Simulation summary

C38-type manganese aluminum germanide, 10 GPa
functional: r²SCAN
unit-cell edge length a: 3.756 Å
c-axis lattice parameter: 5.858 Å
mass per unit volume: 6.212 g/cm3
mean nearest-neighbour distance: 2.463 Å
minimum first-shell distance around Al: 2.443 Å
maximum first-shell Al–neighbour separation r_max: 2.658 Å
lab value: MnAlGe (Cu2Sb type, P4/nmm) at ambient pressure: a = 3.914, c = 5.933 Å; MnAlGe (tetragonal, P4/nmm) at ambient pressure: density 5.65 g/cm³

L11 CuNi
functional: r²SCAN
unit-cell edge length a: 2.481 Å
c-axis lattice parameter: 12.25 Å
mass per unit volume: 9.328 g/cm3
mean nearest-neighbour distance: 2.481 Å